Simulation summary

We ran rev-vdW-DF2 on the reaction Rh(cod)(Cp)* → Rh(Cp)* + cod* on Rh(111) precovered with 10.2 H per nm² (1.57 nm² cell, cod: 1,5-cyclooctadiene) (remark: this method missed its lab check on clean surfaces' barriers; DFT didn't follow the whole path; the clean surface's value is doubtful) and found that its transition-state destabilisation relative to the clean surface, both energies referenced to the gas (positive = less stable) is 0.10 eV.
We ran optB88-vdW//rev-vdW-DF2 on the reaction Co(tmeda)Cl2* → Co(CH3N(CH3)CH2CHN(CH3)CH3)Cl2* + H* on Si-terminated CoSi2(111) precovered with 16.1 Si per nm² (1.49 nm² cell, tmeda: tetramethylethylenediamine) (remark: the same calculation in rev-vdW-DF2 missed its lab check on clean surfaces' barriers; the clean surface was searched harder than the layer; only an estimate, as no saddle converged; a reactant or product has no intact minimum; the clean surface's value is doubtful; it binds differently on the clean surface) and found that its transition-state destabilisation relative to the clean surface, both energies referenced to the gas (positive = less stable) is 0.43 eV.